We ran PBEsol ΔSCF on r2SCAN+rVV10 geometries on a surface Ru atom (bonded to 9 Ru, and to Cl and Mo of the adsorbate; 0.1 Å above the adsorbate-free surface's top heavy atom) beside reacted MoOCl4 (split into ClMoO (on Ru) and 3 × Cl (on Ru)) on bare Ru(0001) (coverage 0.99 per nm²) (remark: its lab check passed, but had no case like this; other products may be lower) and found that its Ru 3d5/2 binding energy (referenced to the Fermi level, calibrated to one measured line) is 279.92 eV and its Ru 3d5/2 core-level shift with respect to the substrate line is -0.07 eV.